Computed values

the study of a defect (r2SCAN, against HSE06's band edges) predicts that a substitutional iridium dopant (Ir_Ge) in diamond-cubic Ge has a ΔHf of the defect at EF = E_VBM + Eg/2 in its most favorable growth limit of 1.47 eV.